r2SCAN+rVV10 gives Sn on As's site in zinc-blende InAs (F-43m) a d_min(Sn–In), q = 0 of 2.72 Å and an off-center displacement of Sn (charge state 0) of 0.04 Å.
r2SCAN+rVV10 predicts that a Sn-for-P substitution (Sn_P) in ordered InAs0.25P0.75 (P-43m) (an ordered alloy) has a d_min(Sn–In), q = +1 of 2.80 Å, an off-center displacement of Sn (charge state +1) of 0.01 Å, a d_min(Sn–In), q = 0 of 2.74 Å, an off-center displacement of Sn (charge state 0) of 0.03 Å, a d_min(Sn–In), q = -1 of 2.70 Å and an off-center displacement of Sn (charge state -1) of 0.00 Å.
DD-RSH-CAM gives a Sn-for-P substitution (Sn_P) in ZB InP a d_min(Sn–In), q = +2 of 2.74 Å, an off-center displacement of Sn (charge state +2) of 0.09 Å, a d_min(Sn–In), q = +1 of 2.69 Å, an off-center displacement of Sn (charge state +1) of 0.07 Å, a d_min(Sn–In), q = -1 of 2.65 Å and an off-center displacement of Sn (charge state -1) of 0.04 Å.